Task: estimate the HSE06 ΔSCF on r2SCAN+rVV10 geometries result for a C atom (in C11H18OTi; bonded to 3 H and C; one of 5 alike) of the adsorbed product of the step O-H* + O-Ti(C5Me5)(OMe)2* → (O)2Ti(C5Me5)(OMe)* + MeOH (earlier: Ti(C5Me5)(OMe)3 binds at O-H and loses OMe as MeOH) on hydroxylated anatase TiO2(001), with 4.7 terminal OH per nm² (coverage 0.78 per nm²) (remark: its lab check passed, but had no case like this; the real surface's full reconstruction is left out; the product may have lower forms).
Answer: core-level C 1s binding energy (from the vacuum level of the adsorbate-free surface, calibrated to one measured line) 290.39 eV

Q: What does r2SCAN ΔSCF on r2SCAN+rVV10 geometries give for a C atom (in C4H8O; bonded to 2 H and 2 C; one of 2 alike) of reacted butanal (turned into C5H11O (with CH3 from the slab, on Si)) on a-SiO2 carrying 2.1 trimethylsilyloxy groups and 2.1 OH per square nanometre (at a coverage of 0.69/nm²) (remark: its lab check passed, but had no case like this; one small patch, and a learned potential made the glass; the surface is metastable, as it has a lower form; other products may be lower)?
A: The core-level C 1s binding energy (from the vacuum level of the adsorbate-free surface, calibrated to one measured line) is 289.31 eV.

Q: What does HSE06 ΔSCF on r2SCAN+rVV10 geometries give for a C atom (in C4H10Ga; bonded to 2 H, C and Ga; one of 2 alike) of the adsorbed product of the step GaEt3 → GaEt2* + Et* on clean monoclinic HfO2(-111) surface (at a coverage of 0.76/nm²) (remark: its lab check passed, but had no case like this; the product may have lower forms)?
A: The core-level C 1s binding energy (from the vacuum level of the adsorbate-free surface, calibrated to one measured line) is 289.05 eV.

Task: estimate the HSE06 ΔSCF on r2SCAN+rVV10 geometries result for a C atom (in C16H41HfN4; bonded to 3 H and C; one of 8 alike) of reacted Hf(NEt2)4 (turned into C16H41HfN4 (with H from the slab, on O)) on am-Al2O3 with a surface OH concentration of 7.2 per nm² (at a coverage of 0.45/nm²) (remark: its lab check passed, but had no case like this; one small patch, and a learned potential made the glass; the surface is metastable, as it has a lower form; other products may be lower).
Answer: core-level C 1s binding energy (from the vacuum level of the adsorbate-free surface, calibrated to one measured line) 289.87 eV

Task: estimate the HSE06 ΔSCF on r2SCAN+rVV10 geometries result for a C atom (in C2H6InO; bonded to 2 H, C and In) of the adsorbed product of the step O-InEt2* + H2O → O-InEt(OH)* + C2H6 (earlier: InEt3 binds at O-H and loses Et as C2H6) on hydroxylated wurtzite ZnO(0001), with 5.6 bridging OH per nm² (coverage 0.92 per nm²) (remark: its lab check passed, but had no case like this; the slab has an unscreened polarization field; the slab's own field lowers the top's lines by roughly 0.2 eV against the substrate's; the product may have lower forms).
Answer: core-level C 1s binding energy (from the vacuum level of the adsorbate-free surface, calibrated to one measured line) 287.83 eV

Task: estimate the r2SCAN ΔSCF on r2SCAN+rVV10 geometries result for a C atom (in C8H26HfN4; bonded to 3 H and N; one of 8 alike) of reacted Hf(NMe2)4 (turned into C8H26HfN4 (with H2 from the slab, on O)) on hydroxylated β-Ga2O3(010) at a terminal OH coverage of 5.8 nm⁻² and a bridging OH coverage of 5.8 nm⁻² (at a coverage of 0.73/nm²) (remark: its lab check passed, but had no case like this; other products may be lower).
Answer: core-level C 1s binding energy (from the vacuum level of the adsorbate-free surface, calibrated to one measured line) 290.82 eV

Q: What does RPBE ΔSCF on r2SCAN+rVV10 geometries give for a C atom (in CH3; bonded to 3 H, and to 3 Co of the surface) of reacted SiMe3(NHSiMe3) (split into C5H16NSi2 (on Co) and CH3 (on Co)) on adsorbate-free Co (0001) facet (at a coverage of 0.68/nm²) (remark: its lab check passed, but had no case like this; other products may be lower)?
A: The core-level C 1s binding energy (from the Fermi level, calibrated to one measured line) is 283.93 eV.

Task: estimate the PBEsol ΔSCF on r2SCAN+rVV10 geometries result for a C atom (bonded to 3 H and Al; one of 2 alike) of intact adsorbed AlMe2Cl on clean GaN(10-10) slab (at a coverage of 1.01/nm²) (remark: its lab check passed, but had no case like this; at best metastable, as a reacted form is lower).
Answer: core-level C 1s binding energy (from the vacuum level of the adsorbate-free surface, calibrated to one measured line) 287.90 eV

Q: What does r2SCAN ΔSCF on r2SCAN+rVV10 geometries give for a C atom (in a molecule with no bond to the surface; bonded to 3 H and C; one of 2 alike) of intact adsorbed iPrOH on a-Si3N4 with 4.3 NH2/nm² and 4.3 NH/nm² (at a coverage of 0.86/nm²) (remark: its lab check passed, but had no case like this; one small patch, and a learned potential made the glass; the surface is metastable, as it has a lower form)?
A: The core-level C 1s binding energy (from the vacuum level of the adsorbate-free surface, calibrated to one measured line) is 289.17 eV.

Q: What does PBEsol ΔSCF on r2SCAN+rVV10 geometries give for a C atom (in C6H15O3Ti; bonded to 3 H and C; one of 4 alike) of the adsorbed product of the step O-Ti(OiPr)3* + H2O → O-Ti(OH)(OiPr)2* + iPrOH (earlier: Ti(OiPr)4 binds at O-H and loses OiPr as iPrOH) on am-InGaZnO4 with a surface OH concentration of 6.9 per nm² (at a coverage of 0.86/nm²) (remark: its lab check passed, but had no case like this; one small patch, and a learned potential made the glass; the surface is metastable, as it has a lower form; the product may have lower forms)?
A: The core-level C 1s binding energy (from the vacuum level of the adsorbate-free surface, calibrated to one measured line) is 289.73 eV.

Q: What does RPBE ΔSCF on r2SCAN+rVV10 geometries give for a C atom (in CO; bonded to O, and to Rh of the surface) of reacted Cr(CO)6 (split into C4CrO4 (on Rh) and 2 × CO (on Rh)) on adsorbate-free Rh (111) facet (at a coverage of 1.01/nm²) (remark: its lab check passed, but had no case like this; other products may be lower)?
A: The core-level C 1s binding energy (from the Fermi level, calibrated to one measured line) is 285.81 eV.

Q: What does RPBE ΔSCF on r2SCAN+rVV10 geometries give for a C atom (bonded to H, 2 C and Co, and to Ru of the surface; one of 4 alike) of intact adsorbed CoCp2 on adsorbate-free Ru (0001) facet (at a coverage of 0.99/nm²) (remark: its lab check passed, but had no case like this; may be in another magnetic state)?
A: The core-level C 1s binding energy (from the Fermi level, calibrated to one measured line) is 284.69 eV.

Q: What does PBEsol ΔSCF on r2SCAN+rVV10 geometries give for a C atom (bonded to 3 H and N; C-N 1.49 Å) of intact adsorbed HNMe2 on AlN(0001) with 0.75 F per top-layer Al atom (at a coverage of 1.00/nm²) (remark: its lab check passed, but had no case like this; the slab has an unscreened polarization field; the slab's own field lowers the top's lines by roughly 0.55 eV against the substrate's; a bond of the surface opens)?
A: The core-level C 1s binding energy (from the vacuum level of the adsorbate-free surface, calibrated to one measured line) is 291.64 eV.

Task: estimate the r2SCAN ΔSCF on r2SCAN+rVV10 geometries result for a C atom (in C4H11O3P; bonded to 2 H, C and P) of reacted BuPO3H2 (bonded to the surface, from which Cl came loose) on Cl/Si(100)-(2×1) (1 ML, one Cl per dimer atom) (at a coverage of 0.42/nm²) (remark: its lab check passed, but had no case like this; other products may be lower).
Answer: core-level C 1s binding energy (from the vacuum level of the adsorbate-free surface, calibrated to one measured line) 291.13 eV

Q: What does RPBE ΔSCF on r2SCAN+rVV10 geometries give for a C atom (in CH3; bonded to 3 H, and to 3 Cu of the surface) of the adsorbed product of the step AlMe2(OiPr) → AlMe(OiPr)* + Me* on adsorbate-free Cu (111) facet (at a coverage of 1.14/nm²) (remark: its lab check passed, but had no case like this; the product may have lower forms)?
A: The core-level C 1s binding energy (from the Fermi level, calibrated to one measured line) is 283.77 eV.

Q: What does PBEsol ΔSCF on r2SCAN+rVV10 geometries give for a C atom (bonded to H and 2 C, and to Ni of the surface) of intact adsorbed RuCp2 on NiSi(010) (clean surface, Pnma indexing, b = shortest axis) (at a coverage of 0.89/nm²) (remark: its lab check passed, but had no case like this; the thin slab distorts; the surface is metastable, as it has a lower form; partly dissociated, with a bond stretched by over 18%)?
A: The core-level C 1s binding energy (from the Fermi level, calibrated to one measured line) is 284.28 eV.

Q: What does r2SCAN ΔSCF on r2SCAN+rVV10 geometries give for a C atom (bonded to 2 C and N) of intact adsorbed aniline on (100)-oriented Si0.5Ge0.5 with a bare surface (tilted dimers, p(2×2) superstructure) (at a coverage of 0.82/nm²) (remark: one random arrangement of the alloy; less sure, as electrons probably drifted into a level that the hole pulls down)?
A: The core-level C 1s binding energy (from the vacuum level of the adsorbate-free surface, calibrated to one measured line) is 291.34 eV.

Q: What does r2SCAN ΔSCF on r2SCAN+rVV10 geometries give for a C atom (bonded to H, C and 2 Co, and to 3 Mo of the surface) of intact adsorbed dicobalt hexacarbonyl tert-butylacetylene on adsorbate-free Mo (110) facet (at a coverage of 0.65/nm²) (remark: its lab check passed, but had no case like this; partly dissociated, with a bond stretched by over 18%)?
A: The core-level C 1s binding energy (from the Fermi level, calibrated to one measured line) is 284.29 eV.

Task: estimate the r2SCAN ΔSCF on r2SCAN+rVV10 geometries result for a C atom (bonded to H and 2 C, and to Ir of the surface; C-C 1.44 to 1.48 Å, C-surface Ir 2.21 Å) of intact adsorbed (1,3-cyclohexadiene)(methylcyclopentadienyl)iridium on adsorbate-free Ir (111) facet (at a coverage of 0.98/nm²) (remark: its lab check passed, but had no case like this; partly dissociated, with a bond stretched by over 18%).
Answer: core-level C 1s binding energy (from the Fermi level, calibrated to one measured line) 284.11 eV

Q: What does RPBE ΔSCF on r2SCAN+rVV10 geometries give for a C atom (in C5H7O; bonded to H and 2 C, and to Ti of the surface) of reacted acetylacetone (enol) (split into C5H7O (on Ti), O (on Ti) and H (on Ti)) on adsorbate-free Ti (0001) facet (at a coverage of 0.84/nm²) (remark: its lab check passed, but had no case like this; other products may be lower)?
A: The core-level C 1s binding energy (from the Fermi level, calibrated to one measured line) is 283.94 eV.

Task: estimate the r2SCAN ΔSCF on r2SCAN+rVV10 geometries result for a C atom (bonded to 3 H and N; one of 10 alike) of intact adsorbed Ta(NMe2)5 on clean cubic TaN(100) in a distorted geometry (at a coverage of 0.65/nm²) (remark: its lab check passed, but had no case like this; the thin slab distorts; the surface is metastable, as it has a lower form; partly dissociated, with a bond stretched by over 18%; the slab is probably too thin, so it may be 0.4 eV off).
Answer: core-level C 1s binding energy (from the Fermi level, calibrated to one measured line) 286.12 eV

Q: What does HSE06 ΔSCF on r2SCAN+rVV10 geometries give for a C atom (in C7H12NZr; bonded to H, 2 C and Zr; one of 5 alike) of the adsorbed product of the step O-Zr(C5H5)(NMe2)2* → O-ZrH(C5H5)(NMe2)* + MeN=CH2 (earlier: ZrCp(NMe2)3 binds at O-H and loses NMe2 as HNMe2) on hydroxylated (-111) surface of monoclinic ZrO2 with 4.5 bridging OH groups per nm² (at a coverage of 0.75/nm²) (remark: its lab check passed, but had no case like this; the product may have lower forms)?
A: The core-level C 1s binding energy (from the vacuum level of the adsorbate-free surface, calibrated to one measured line) is 289.37 eV.

Q: What does r2SCAN ΔSCF on r2SCAN+rVV10 geometries give for a C atom (in CO; bonded to O, and to 3 Al of the surface) of the adsorbed product of the step Co(C5H5)(CO)* → Co(C5H5)* + CO* (earlier: CoCp(CO)2 dissociates at its bond to CO) on bare Al(111) (coverage 0.91 per nm²) (remark: its lab check passed, but had no case like this; the product may have lower forms)?
A: The core-level C 1s binding energy (from the Fermi level, calibrated to one measured line) is 284.49 eV.

Task: estimate the PBEsol ΔSCF on r2SCAN+rVV10 geometries result for a C atom (in C4H12NSi; bonded to 3 H and Si, and to Ta of the surface) of reacted SiMe2(NMe2)2 (split into C4H12NSi (on Ta), C2H5N (on Ta) and H (on Ta)) on adsorbate-free Ta (110) facet (at a coverage of 0.81/nm²) (remark: its lab check passed, but had no case like this; other products may be lower).
Answer: core-level C 1s binding energy (from the Fermi level, calibrated to one measured line) 284.09 eV